Computed values

LaY2AlO6 [Cmc2_1]
functional: r2SCAN
energy of mixing from La3AlO6 and Y3AlO6 in the Cmc21 structure: 9.122 meV/atom

La2YAlO6 [P2_1]
functional: RPBE
remark: doubtful: it includes the strain energy of another functional's geometry
energy of mixing from La3AlO6 and Y3AlO6 in the Cmc21 structure: -1.342 meV/atom